{"compound": "adsorbed Pt cluster of size n = 3 on Si(111) whose top Si atoms each carry one H", "system": "putative ground state, reactive adsorption included", "method": "DFT (PBEsol)", "remark": "the same calculation in r2SCAN+rVV10 missed its lab check; it reacts with the surface, and a lower structure may well be missing; the program warned about an electronic state", "binding energy per atom against free atoms (positive if bound) [eV]": 5.52}